Computed values

TiCoAl (space group Cmcm, No. 63) by MACE-MPA-0 (machine-learned potential) => E$_{f}$ -0.52 eV/atom